DFT results

1. H interstitial near the nitrided SiO2/4H-SiC interface on the polar faces, in a-SiO2 at a distance of 1.9 Å from interface 1, where the 4H-SiC (0001) Si face meets nitrided SiO2, attached to 1 N when q = +1 and 1 Si when q = -1: TASK (remark: one site in one model; shallow levels aren't counted) favoured charge state with the Fermi energy at the 4H-SiC VBM 1 e, thermodynamically stable charge state with the Fermi level at the 4H-SiC CBM -1 e